{"compound": "rhombohedral VTi4C2N3", "space_group": "R3m", "method": "r²SCAN", "formation enthalpy [eV/atom]": -1.46}
{"compound": "V4Ni3", "space_group": "P6/mmm", "method": "BEEF-vdW", "atomic volume [Å3/atom]": 12.3}
{"compound": "rhombohedral Ni2Pt3Ir2", "space_group": "R3m", "method": "PBEsol", "calculated density [g/cm3]": 18.99, "⟨dNN⟩ [Å]": 2.578, "a-axis lattice constant [Å]": 2.701, "lattice parameter c [Å]": 45.12, "Ir-site bond length averaged over the 12 nearest neighbours [Å]": 2.675}
{"compound": "hexagonal Pt2BaSi", "space_group": "P63/mmc", "method": "MACE-MPA-0 (machine-learned potential)", "remark": "without LO-TO splitting", "highest phonon wavenumber at q = 0 (without LO–TO splitting) [cm^-1]": 286}
{"compound": "monoclinic TaHfS2Se2", "space_group": "C2/m", "method": "LDA", "remark": "doubtful: it includes the strain energy of another functional's geometry", "formation enthalpy [eV/atom]": -1.27}
{"compound": "tetragonal HgSn2S3", "space_group": "I4/mmm", "method": "HSE06", "calculated band gap [eV]": 0.00}
{"compound": "monoclinic Ta3SBr7", "space_group": "Cm", "method": "HSE06+D3(BJ)", "calculated band gap [eV]": 1.60}
{"compound": "monoclinic CH3F", "space_group": "P21/c", "system": "pressure: 4 GPa", "method": "evGW0@r2SCAN", "remark": "doubtful: the cells may differ in a second way, such as a distortion that only some of them made, so their differences needn't come from the stated change", "calculated direct gap Eg,dir [eV]": 11.87}
{"compound": "hexagonal Ga3Co2Zr3", "space_group": "P-62m", "method": "PET-OMat-S (machine-learned potential)", "remark": "without LO-TO splitting", "highest phonon wavenumber at q = 0 (without LO–TO splitting) [cm^-1]": 216}
{"compound": "triclinic Al2ZnS2TeSe", "space_group": "P1", "method": "PBEsol+D3(BJ)", "directional harmonic mean hole mass ⟨1/mh*⟩⁻¹ [m₀]": 0.988}
{"compound": "monoclinic SbGa3Se6", "space_group": "P21/m", "method": "r2SCAN+D3(BJ)", "calculated density [g/cm3]": 5.349, "⟨dNN⟩ [Å]": 2.470, "a-axis lattice constant [Å]": 10.93, "b-axis lattice constant [Å]": 3.821, "lattice parameter c [Å]": 12.61, "β (conventional cell) [degrees]": 108.3}
{"compound": "triclinic VSrSbO6", "space_group": "P1", "method": "r2SCAN0", "lowest photon energy hν with α ≥ 10 μm⁻¹ [eV]": 4.790, "589 nm reflectivity [%]": 10.76, "refractive index at 589 nm": 1.976, "589 nm extinction coefficient": 0.000, "refractive index at 193 nm": 2.056, "193 nm extinction coefficient": 0.549}
{"compound": "orthorhombic Zn4RhIrCa2", "space_group": "Amm2", "method": "PET-OMAD-S (machine-learned potential)", "atomic volume [Å3/atom]": 18.3}
{"compound": "triclinic V3TaB4", "space_group": "P-1", "method": "r²SCAN", "calculated density [g/cm3]": 8.132, "⟨dNN⟩ [Å]": 2.024, "a-axis lattice constant [Å]": 5.322, "b-axis lattice constant [Å]": 5.338, "lattice parameter c [Å]": 6.219}
{"compound": "L21 Au2MnIn", "method": "HSE06", "remark": "doubtful: it includes the strain energy of another functional's geometry", "formation enthalpy [eV/atom]": -0.28}
{"compound": "hexagonal TlLaSeTe", "space_group": "P-6m2", "system": "biaxial ε∥ = -1.6%, (0001) plane", "method": "HSE06", "atomic volume [Å3/atom]": 34.5}